Calculated properties

RhCo2Al3 [P4/mmm, no. 123], Co_Rh×, 24-atom cell, chemical potentials of the pure elements by SevenNet-0 (machine-learned potential) → energy of formation 1.07 eV